Q: What does PET-OMat-S (machine-learned potential) give for ordered Nb₀.₅Ta₀.₅W (No. 99)?
A: The elastic stiffness coefficient c44 is 65.25 GPa, the Poisson's ratio (Hill) is 0.360, the speed of sound (longitudinal, polycrystalline) is 4.548 km s⁻¹, the transverse wave speed c_T in a polycrystalline solid is 2.128 km s⁻¹ and the elastic-constant Debye temperature T_D is 276.8 K.

Q: What does MACE-MPA-0+D3(BJ) (machine-learned potential) give for Al2InGaO6 (P-3m1)?
A: The elastic stiffness coefficient c44 is 123.3 GPa, the Poisson's ratio (Hill) is 0.298, the speed of sound (longitudinal, polycrystalline) is 7.711 km s⁻¹, the transverse wave speed c_T in a polycrystalline solid is 4.138 km s⁻¹ and the elastic-constant Debye temperature T_D is 631.3 K.